Calculated properties

| Crystal | Symmetry | System | Functional | Result |
|---|---|---|---|---|
| ZrC | Fm-3m | Fe migration by the vacancy mechanism, on C's site, paired with a vacancy of C | r2SCAN | Fe magnetic moment in the lowest-energy configuration 2.39 μB; relaxation volume Ω_rel of the lowest-energy state 12.9 Å³; shortest Fe-Zr distance in the lowest-energy state 2.46 Å |
| Ni₂Al₃ | P3̄m1, no. 164 | vacancy-mediated migration of Fe, substitutional on the Ni site, paired with V_Ni | r2SCAN | local magnetic moment on Fe in the transition state 1.52 μB; defect relaxation volume in the saddle-point configuration 3.3 Å³; closest Fe-Al contact in the saddle-point configuration 2.40 Å; closest Fe-Ni contact in the saddle-point configuration 2.72 Å |